Calculated properties

binary-encounter-Bethe (BEB) theory on Hartree-Fock orbitals with an ωB97M-V threshold gives gaseous SnHMe2 (name: hydridodimethyltin) (remark: this method missed its lab check) a peak electron-impact TICS of 10.8 Å².

r²SCAN+rVV10 predicts that the reaction O-AlMe2* + O3 → O-AlMe(OOOMe)* (oxidant's insertion; following O-H* + AlMe3 → O-AlMe2* + CH4; the grafted Al is bonded to one O and one OH of the surface) on SiO₂(101) surface (α-cristobalite) bearing 4.9 OH/nm² as single silanols (1.63 nm² supercell) (remark: not checked against measurements) has a product energy referenced to the separated reactants of -3.25 eV and a reaction energy for the lowest-energy site found, from separated reactants to product of -3.74 eV.

DFT (PBEsol) gives Fe at the Ru/TiN coincidence phase boundary, (0001) plane of Ru against the Ti-terminated (111) plane of TiN (one solute atom per 1.01 nm², with TiN strained 0.3% and 0.3% to fit a 16:13 surface-cell match at 13.9° rotation) (remark: not checked against measurements; an idealized interface, with no sites tried inside the TiN) a minimum segregation energy over all sites, relative to a substitutional site in bulk Ru (negative if bound) of -0.22 eV.

HSE06//r²SCAN+rVV10 gives 4H-SiC(0001), with one H on each top Si atom, after replacing 9.2 H per nm² by Cl (0.98 nm² cell) (remark: a rebuilt layer, which a real surface needn't reach; on the hexagonally stacked one of this polytype's two terraces; r2SCAN+rVV10 missed its lab check on level shifts) a vacuum-level shift ΔE_vac from the unmodified surface, with the slab-interior potential as reference of 0.70 eV.

DFT (r2SCAN) gives a near-interface C dangling bond with three Si back-bonds at SiO₂ on both polar faces of 4H-SiC, in model 3 (0.7 Å into the 4H-SiC from interface 2, the C face, (000-1), of 4H-SiC against SiO2, total charge 0, reaction: C-H → bare C + H in a nearby bond) (remark: one path at one site in one model; the bonds that change differ from those named; the same calculation in HSE06 missed its lab check) a ΔE‡ (forward) of 3.63 eV, an activation energy for the reverse reaction, E_a,r of 0.30 eV and a reaction energy of 3.33 eV.

transition-state theory on r²SCAN+rVV10 predicts that an isolated Sb adatom at the A step of stepped Re(0001) (square microfacet) (remark: this method missed its lab check on barriers; the prefactor is assumed, and may be tenfold off) has a per-path rate constant for interlayer exchange down the step at 25 °C of 3.2 s⁻¹, a per-path rate constant for interlayer exchange down the step at 100 °C of 700 s⁻¹, a per-path rate constant for interlayer exchange down the step at 250 °C of 320000 s⁻¹ and a per-path rate constant for interlayer exchange down the step at 400 °C of 9.4e+06 s⁻¹.

DFT (r2SCAN) predicts that the N self-interstitial neighboring P replacing N (Nᵢ–P_N) in wurtzite GaN (charge 0, Cs symmetry, local vibrational mode: the highest of 4, shared by the defect's N and P) has a KE(defect N)/KE(mode) of 0.66, a KE(defect P)/KE(mode) of 0.30 and an angle between the c axis and the displacement of the defect N atom of 43 deg.

binary-encounter-Bethe (BEB) theory on Hartree-Fock orbitals with an ωB97M-V threshold gives gaseous SnCp (name: (cyclopentadienyl)tin) (remark: this method missed its lab check) a peak electron-impact TICS of 16.1 Å².

DD-PBE0 on r²SCAN geometries predicts that interstitial Co in amorphous Si₄O₅N₂ (charge state 0, averaged over the lowest-energy site in each cell) (remark: not checked against measurements; a learned potential made the glass; charge or spin leaves the guest in some cells; an electronic state is unsure) has a solution energy with a gas-phase Co atom as reference of -1.55 eV.

PBEsol ΔSCF on r²SCAN+rVV10 geometries predicts that an N atom (bonded to 2 H and C, and to Ti of the surface) of intact adsorbed BuNH2 on hydroxylated anatase TiO₂(001) surface (4.7 terminal OH/nm²) (adsorbate coverage of 0.78 per nm²) (remark: the real surface's full reconstruction is left out; at best metastable, as a reacted form is lower) has a N 1s BE (vs. E_vac of the adsorbate-free surface, one-point calibration to experiment) of 405.28 eV.

CCSD(T)//ωB97X-D3(BJ) gives the Fe(CO)₃⁺ + H₂O + 2e⁻ channel in electron ionization of gas-phase Fe(CO)₃(OH₂) (remark: not checked against measurements; some of this molecule's thresholds have a large triples correction; spin-contaminated) a thermochemical threshold E_th(0 K) of 8.06 eV.

DFT (PBEsol) predicts that rock salt ZnO with La on 4.17% of the cation sites and compensating vacancies on 2.08% of the cation sites (stress-free, one quasi-random Zn45La2O48 cell) (remark: the same calculation in r2SCAN+rVV10 missed its lab check) has an energy relative to the wurtzite phase of 204.5 meV per formula unit.